Calculated properties

Q: What does HSE06+SOC give for conduction-band electrons in orthorhombic LiO4Rb2V (No. 36) (remark: The electrons are so heavy that they may hop rather than move in bands, which the calculation assumes)?
A: The Seebeck coefficient at 600 K and a carrier concentration of 1e+18 cm⁻³ is -804 μV/K, the Seebeck coefficient at 600 K and a carrier concentration of 1e+19 cm⁻³ is -606 μV/K, the Seebeck coefficient at 600 K and a carrier concentration of 1e+20 cm⁻³ is -408 μV/K and the Seebeck coefficient at 600 K and a carrier concentration of 1e+21 cm⁻³ is -210 μV/K.

Q: What does DFT (r2SCAN) give for monoclinic Ba2O7Si2Zn (No. 15)?
A: The frequency of the most intense IR-active phonon is 895 cm-1, the I_IR of the strongest band is 1414 km/mol, the infrared intensity sum is 7133 km/mol and the highest polar longitudinal optical phonon frequency is 1051 cm-1.